First-principles data

1. Zr3TaPt2Ge4 in Cm: HSE (remark: doubtful: the cell and its end members may not have kept one structure) energy of mixing from Zr2PtGe2 and Ta2PtGe2 in the C2/m structure 22.88 meV/atom